Simulation summary

r2SCAN+rVV10 gives a free-standing (001) film of 6 cation layers cut from polar orthorhombic (Pca21) ZrO2 (polar axis c, 1×2 cell, with 2 × (OH⁻ added on the positive face and H⁺ added on the negative face), doped with 2 Gd for Zr and 1 O vacancy per 53 Å² cell, dopants in the middle layers) (remark: not checked against measurements; the doped film is only metastable; includes a rearrangement of a face) a solution energy (taking up bixbyite Gd2O3 and giving off monoclinic ZrO2) of -0.081 eV per Gd.